Calculated properties

Compound, Case, Method, Remark, net atomic charge on the attacked Sn (Bader) [e], Bader charge q(O) of the leaving atom [e], Bader effective charge of the N atom originating from the molecule [e], QTAIM charge of the transferred H atom [e]
amorphous SnO2, "reaction Sn-O + NH3 → Sn-NH2 + H-O of one molecule with one Sn-O bond, at one 2.07 Å bond picked as typical, with the attacked Sn bonded to 5 O, and the leaving O to 3 Sn at angles of 113° and 128° to the bond, in the product", r²SCAN+rVV10, a learned potential made the glass; other bonds change too; the attacked bond doesn't fully break, 2.59, -1.34, -1.39, 0.67